Formula, System, Functional, Remark, net growth per cycle (GPC) of Mo at 400 °C [atoms/nm²], net growth per cycle (GPC) of Si at 400 °C [atoms/nm²]
"thermal ALD of MoSi₂ on the Si-terminated MoSi₂(101̄1) surface of the hexagonal phase, with MoBr₄, SiHCl₃ and H₂ as first, second and third reactants", "doses: 10 Pa for 2 s then 100 Pa for 10 s then 100 Pa for 10 s, with 5 s purges", a mean-field microkinetic model on RPBE//rev-vdW-DF2 (worse than guessing on published processes), "this model missed its lab check; growth from the precursor alone may be false; some by-products' volatility is assumed; saturation is unsure, as dense layers rebuild the surface; etching; that may be false, as this functional puts deposition too far uphill; etching may be this functional's error", -0.30, -0.61